[SevenNet-0 (machine-learned potential)] Lu2VAsS8 [I-4m2] (remark: doubtful: the cell and its end members may not have kept one structure): energy of mixing from LuVS4 and LuAsS4 in the I41/amd structure = 8.729 meV/atom